Simulation summary

When As_O in zinc(II) oxide (charge 0, spin 1/2, about Cs symmetry, nucleus: O with 4 Zn at 1.97 to 1.99 Å, 3.33 Å from the atom with the most spin, mean of 2 alike) is calculated with HSE06 hybrid DFT, the Fermi contact hyperfine coupling a_iso of ¹⁷O is -14.2 MHz, the b(¹⁷O) in A∥ = a + 2b is -5.36 MHz, the CQ(¹⁷O) is -0.75 MHz, the quadrupolar asymmetry parameter ηQ is 0.85, the Voronoi spin population of the atom is 0.032 electrons and the net s-electron spin within the atom's projector augmented-wave sphere is 0.002 electrons.